{"formula": "the aqueous reaction H2O + Hf(OH)3(OHfF2(OH)) → HfF2(OH)2 + Hf(OH)4", "case": "undissociated molecules at 1 mol/L in pure water, no explicit solvent", "xc": "LC-ωPBE-D3(BJ)/SMD//B3LYP-D4", "remark": "checked against only a few measurements", "reaction Gibbs energy ΔrG at 25 °C [kJ/mol]": 3.9}
{"formula": "BaF2 (barium fluoride)", "sg": "Fm-3m", "case": "C1 fluorite lattice, fully relaxed shear along [100] on the (001) plane", "xc": "r²SCAN", "minimum acoustic wave modulus ρv_min² (21% shear strain) [GPa]": 13.2, "minimum acoustic wave modulus ρv_min² (28% shear strain) [GPa]": 6.2}
{"formula": "GaAs(110), with one OH on each top Ga and one H on each top As", "case": "etch step *Ga + *OH + HCl(g) → *Ga-Cl + H2O(g) (HCl turning OH into H2O), 1.35 nm² cell", "xc": "r²SCAN+rVV10", "remark": "the surface is metastable, as it has a lower form", "d(Ga–Cl) of the new bond in the product [Å]": 2.20}
{"formula": "SiI3OC(CH3)(CHC(CH3)(O))(ads) → acac(ads) + SiI3(ads) on NiSi(010) with Ni/Si termination (axes b < a < c)", "case": "acac: acetylacetonate", "xc": "r²SCAN+rVV10//rev-vdW-DF2", "remark": "the same calculation in rev-vdW-DF2 missed its lab check; a lower, chelated state may have been missed; it probably has a faster way to split; only an estimate, as no saddle converged", "intrinsic activation energy of the surface step, from the adsorbed reactant [eV]": 0.44}
{"formula": "GaF3(01-12) at its fivefold site", "case": "ligand transfer F* + HI → I* + HF, which hands I to a top Ga atom (originally bonded to 5 F), 2.01 nm² cell", "xc": "ωB97M-V//r²SCAN+rVV10", "remark": "not checked against measurements; the product has a lower form", "ΔE (separated reactants → separated products) [eV]": 0.52, "desorption energy of the volatile product [eV]": 0.72}
{"formula": "InAs (indium arsenide)", "sg": "F-43m", "case": "pure shear stress on the (110) plane in the [001] direction", "xc": "GGA-PBEsol", "remark": "the same calculation in r2SCAN missed its lab check", "theoretical strength in shear τth (first local maximum of the Cauchy stress) [GPa]": 7.82}
{"formula": "bare siloxane-terminated α-quartz SiO2(0001)", "case": "reaction NH3 → NH2* + H* (dissociative adsorption), calculated in a cell of 1.44 square nanometers", "xc": "transition-state theory on RPBE//r²SCAN+rVV10", "remark": "r2SCAN+rVV10 missed its lab check on barriers; another bond may react more easily; may be largely strain; the saddle may be that of another motion; this method's largest rise lies between other states", "decadic logarithm of the rate of passage over the barrier (s⁻¹ per empty site) starting from gas at 1 Torr and 100 °C": -33.7, "decadic logarithm of the rate of passage over the barrier (s⁻¹ per empty site) starting from gas at 1 Torr and 200 °C": -26.2, "decadic logarithm of the rate of passage over the barrier (s⁻¹ per empty site) starting from gas at 1 Torr and 300 °C": -21.2, "decadic logarithm of the rate of passage over the barrier (s⁻¹ per empty site) starting from gas at 1 Torr and 400 °C": -17.7}
{"formula": "zinc-blende ZnSe", "sg": "F-43m", "case": "Pb on Zn's site, net spin 1 μB at charge +1 and 0 μB at charge 0", "xc": "HSE", "(+/0) CTL above the VBM [eV]": 0.91, "(+/0) CTL below the CBM [eV]": 1.51}
{"formula": "SiHCl3 adsorbed on bare hexagonal La2O3(0001)", "case": "molecular adsorption, coverage 0.83 nm⁻²", "xc": "RPBE-D3//r²SCAN+rVV10", "remark": "not checked against measurements; at best metastable, as a reacted form is lower in r2SCAN+rVV10", "E_ads (negative for stable adsorption) [eV]": -1.01}
{"formula": "Pca21 HfO2(001) capacitor with VO2-terminated SrVO3(001) electrodes under short-circuit boundary conditions", "case": "8 cation planes, electrodes of cubic perovskite SrVO3 strained to the film lattice, abrupt interfaces and one polar domain, P referenced to centrosymmetric cubic fluorite", "xc": "RPBE on r²SCAN+rVV10 geometries", "remark": "the same calculation in r2SCAN+rVV10 missed its lab check; the electrode is strained by up to 7.2%; an electrode reconstructed; sensitive to spin; includes any change in the interface's bonding", "change in electron Schottky barrier height on polarization reversal (P away from minus toward the electrode) [eV]": -0.83}
{"formula": "CO-substituted 1T-HfS2 single layer, CO on the S sublattice, free-standing", "xc": "HSE", "remark": "the same atoms are lower as another defect; not checked against measurements", "formation energy when neutral (from graphite, O2 gas and α-S) [eV]": 1.75}
{"formula": "Si2Cl6(ads) → SiCl2SiCl3(ads) + Cl(ads) on clean Si-terminated ZrSi2(021), axes c < a < b", "xc": "rev-vdW-DF2", "remark": "DFT didn't follow the whole path", "transition-state Si–Cl bond length for the bond being broken [Å]": 2.11, "magnitude of the imaginary vibrational wavenumber at the saddle point, slab kept rigid [cm^-1]": 54, "net adsorbate charge at the transition state from Bader analysis [e]": -0.29, "zero-point energy correction to the forward activation energy [eV]": -0.02}
{"formula": "O-deficient site (V_O) with 2 Cl added, close to the a-SiO2/a-InGaZnO4 interface", "case": "z = 1.3 Å into amorphous InGaZnO4, with z = 0 at interface 1", "xc": "HISS", "remark": "one site in one model; includes a wider rearrangement of the stack; its depth differs with its charge; the same calculation in HSE06 missed its lab check", "(+2/0) charge transition level above the VBM of amorphous InGaZnO4 [eV]": 2.17}
{"formula": "Ru (ruthenium)", "sg": "Fm-3m", "case": "pure shear stress on the (111) plane in the [11-2] direction", "xc": "r²SCAN", "remark": "not checked against measurements; in r2SCAN an instability sets in before the peak", "engineering shear strain γm corresponding to the stress maximum [%]": 21}
{"formula": "the reaction WO2Cl2* → WOCl2* + O* on Si-terminated tetragonal WSi2(112) precovered with 4.0 N(CH3)2 per nm²", "case": "1.24 nm² cell", "xc": "RPBE//rev-vdW-DF2", "remark": "the surface itself rearranges; the layer rearranges into a higher form than its reference, and a lower one may exist; any barrier to entering the layer is left out", "transition-state level on the energy profile, with the gas-phase reactant as zero [eV]": 2.24}
{"formula": "wurtzite AlN", "sg": "P63mc", "case": "interstitial Al, charge -1, C1 symmetry, atom: the defect's Al, with 2 N and 5 Al as neighbours", "xc": "RPBE at r²SCAN's lattice", "remark": "the structure may be metastable in r2SCAN; the structure changed as it relaxed", "Einstein frequency along the stiffest axis (all other atoms fixed) [cm^-1]": 573}